DFT-r2SCAN gives a neutral As vacancy in Ca3AsN (space group Pnma) (As-rich) an energy of formation of 4.73 eV.
DFT-r2SCAN predicts that a neutral v_{Os} center in tetragonal Pm2Ni3OsGe4 (space group No. 115) (in the osmium-rich limit) has an energy of formation of 0.55 eV.
DFT-r2SCAN gives a neutral Ca vacancy in Ca4MgAu (space group F-43m) (site 24f at 0.31 0 0, Ca-rich) an energy of formation of 1.14 eV.
DFT-r2SCAN gives a neutral Si vacancy in AlSiCN (space group P3m1) (Si-rich) an energy of formation of 8.52 eV.
r2SCAN+rVV10 gives a neutral v_{As} center in tetragonal ordered HgSn0.5Si0.5As2 (space group No. 82) (in the arsenic-rich limit) an energy of formation of 1.60 eV.
DFT-r2SCAN predicts that a neutral v_{Cu} center in tetragonal Ni15CuAl4 (space group No. 123) (in the copper-rich limit) has an energy of formation of 1.55 eV.
DFT-r2SCAN predicts that a neutral v_{Fe} center in cubic Mn3Fe8Si5 (space group No. 221) (in the iron-rich limit) has an energy of formation of 0.72 eV.
DFT-r2SCAN predicts that a neutral Se vacancy in zinc-blende ZnSe (space group F-43m) (Se-rich) has an energy of formation of 3.99 eV.
DFT-r2SCAN predicts that a neutral v_{Th} center in orthorhombic PmTh2Pd (space group No. 63) (in the thorium-rich limit) has an energy of formation of 2.30 eV.
r2SCAN+rVV10 gives a neutral Ta vacancy in Co2PdTa4Se12 (space group C2/m) (site 4i at 0.25 0 0.59, Ta-rich) an energy of formation of 4.65 eV.
r2SCAN+rVV10 gives a neutral v_{Ba} center in monoclinic BaAl2As2 (space group No. 14) (in the barium-rich limit) an energy of formation of 4.64 eV.
DFT-r2SCAN predicts that a neutral v_{O} center in tetragonal LaAlO3 (space group No. 140) (8h position, fractional coordinates 0.23, 0.72, 0, under oxygen-rich conditions) has an energy of formation of 6.71 eV.
DFT-r2SCAN gives a neutral O vacancy in Ba2Ag2NiO2Se2 (space group I4/mmm) (O-rich) an energy of formation of 3.11 eV.
DFT-r2SCAN predicts that a neutral v_{Pt} center in hexagonal TiPtGa (space group No. 194) (in the platinum-rich limit) has an energy of formation of 2.52 eV.
DFT-r2SCAN gives a neutral Ba vacancy in Ba2Sc2(B2O5)(BO3)2 (space group C2/c) (Ba-rich) an energy of formation of 10.22 eV.
DFT-r2SCAN gives a neutral v_{S} center in kiddcreekite Cu6SnWS8 (Wyckoff position 16e at (0.38, 0.38, 0.38), S-rich limit) an energy of formation of 2.25 eV.
DFT-r2SCAN gives a neutral v_{F} center in tetragonal CaCuSeF (space group No. 129) (in the fluorine-rich limit) an energy of formation of 6.78 eV.
DFT-r2SCAN predicts that a neutral v_{Zn} center in tetragonal BaPtZnSn2 (space group No. 129) (in the zinc-rich limit) has an energy of formation of 0.63 eV.
DFT-r2SCAN predicts that a neutral Ga vacancy in LaPd2Ga (space group Pnma) (Ga-rich) has an energy of formation of 2.02 eV.
DFT-r2SCAN predicts that a neutral O vacancy in Ca2PO3N (space group Pnma) (site 4c at 0.49 0.25 0.55, O-rich) has an energy of formation of 5.22 eV.
r2SCAN+rVV10 gives a neutral v_{Sn} center in monoclinic Sn3WO6 (space group No. 15) (8f (0.17, 0.15, 0.88), under tin-rich growth conditions) an energy of formation of 1.99 eV.
DFT-r2SCAN predicts that a neutral O vacancy in BaTa2O6 (space group Pbam) (site 4h at 0.2 0.54 0.5, O-rich) has an energy of formation of 6.06 eV.
DFT-r2SCAN gives a neutral v_{S} center in hexagonal CrNb3S6 (space group No. 182) (in the sulfur-rich limit) an energy of formation of 3.67 eV.
DFT-r2SCAN predicts that a neutral v_{Cu} center in eta2-CuAl (4i site at (0.11, 0, 0.45), Cu-rich conditions) has an energy of formation of 0.88 eV.
DFT-r2SCAN predicts that a neutral v_{La} center in orthorhombic LaNiIn4 (space group No. 63) (in the lanthanum-rich limit) has an energy of formation of 3.01 eV.
r2SCAN+rVV10 predicts that a neutral v_{As} center in tetragonal CuSbAs2 (space group No. 122) (in the arsenic-rich limit) has an energy of formation of 0.42 eV.
DFT-r2SCAN predicts that a neutral v_{Pd} center in tetragonal TbPd2Ge2 (space group No. 139) (in the palladium-rich limit) has an energy of formation of 1.27 eV.
DFT-r2SCAN predicts that a neutral Mn vacancy in hexagonal Mn3Sn (space group P63/mmc) (Mn-rich) has an energy of formation of 0.64 eV.
DFT-r2SCAN gives a neutral Zn vacancy in Sr2Zn2As3 (space group C2/m) (site 4i at 0.46 0 0.19, Zn-rich) an energy of formation of 1.00 eV.
DFT-r2SCAN predicts that a neutral v_{Y} center in orthorhombic LaY7O12 (space group No. 24) (under Y-rich growth conditions, 4a site at x = 0.78, y = 0, z = 0.25) has an energy of formation of 13.31 eV.
DFT-r2SCAN gives a neutral v_{As} center in chalcopyrite ZnGeAs2 (in the arsenic-rich limit) an energy of formation of 2.31 eV.
DFT-r2SCAN predicts that a neutral Mo vacancy in ZrMoSi (space group Pnma) (Mo-rich) has an energy of formation of 2.46 eV.